compound & space group & system & functional & remark & E$_{vac}$ − E$_{VBM}$ [eV] \\
\hline
tetragonal Mg$_{4}$VO$_{5}$(001) & No. 87 & 6.4 Å thick film & N12-SX & not the ground state & 2.59 \\
orthorhombic Sr$_{2}$CdAs$_{2}$(100) & No. 36 & 8.8 Å thick film & r²SCAN+D3(BJ)-ATM & - & 3.80 \\
tetragonal Sr$_{3}$PbTe$_{4}$(110) & No. 123 & 6.6 Å thick film & hybrid DFT (HSE06) & - & 5.03 \\
Fr2SnI4 & - & (100) film, about 12 Å thick (on the ordered crystal's own axes), with Br for the outermost I & DFT (PBEsol) & - & 4.74 \\